First-principles data

crystal, system, functional, remark, electron barrier (interface that the polarization points away from) [eV], electron barrier (interface that the polarization points toward) [eV], hole barrier (interface that the polarization points away from) [eV], hole barrier (interface that the polarization points toward) [eV]
short-circuited TiN(111)/Al0.67Sc0.33N(0001)/TiN(111) capacitor with a wurtzite film and Ti-terminated electrodes, "d = 8 cation planes, chain-ordered alloy, rock-salt TiN strained to the film, ideal abrupt interfaces, one domain, Nb for the metal of the first electrode plane at the top interface, polarized away from the top interface", LDA on r2SCAN+rVV10 geometries, the same calculation in HSE06 missed its lab check; the electrode is strained by up to 5.6%, 0.51, 1.43, 2.35, 1.43
ferroelectric Pca2_1 Hf0.5Zr0.5O2(001) film sandwiched between Pd(110) electrodes under short-circuit conditions, "8-cation-layer film, cation-ordered, fcc Pd electrodes strained to the film's lattice, monodomain, sharp interfaces, polarization referenced to the cubic fluorite phase", RPBE on r2SCAN+rVV10 geometries, the same calculation in HSE06 missed its lab check; an electrode reconstructed, 2.28, 2.76, 1.87, 1.39